Simulation summary

According to r2SCAN, B1 C1 Ru1 (space group P-6m2, hexagonal) has a calculated E_g of 0.0 eV.